Calculated properties

compound & case & method & remark & shift of the vacuum level from the unmodified surface, relative to the potential deep in the slab [eV] \\
\hline
hydroxylated (0001) face of hexagonal-phase La$_{2}$O$_{3}$ in a rearranged configuration with OH, after exchanging 10.0 OH per square nanometer for bromine & 1.20 nm² surface cell & r²SCAN+rVV10 & a rebuilt layer, which a real surface needn't reach & 2.72 \\
initially clean monoclinic WO$_{3}$(001) with 2.8 O per nm² each replaced by 2 Br & 1.08 nm² surface cell & r²SCAN+rVV10 & - & 0.16 \\
reconstructed α-cristobalite SiO$_{2}$(101) bearing NH$_{2}$, after adsorption of 1.2 HF/nm² & 1.63 nm² surface cell & RPBE//r²SCAN+rVV10 & the surface is metastable, as it has a lower form & 0.32 \\
initially pristine α-MoO$_{3}$(010) with HBr adsorbed at 1.5 nm⁻² & 1.29 nm² surface cell & r²SCAN+rVV10 & the slab may be too thin & -0.02 \\